Computed values

monoclinic PdRhCo4Pt2 (P2/m, #10) | MACE-MPA-0 (machine-learned potential) | formation energy 0.0 eV per atom
orthorhombic AgTlSe (Pnma, #62) | PBEsol | electron effective mass 0.18 electron masses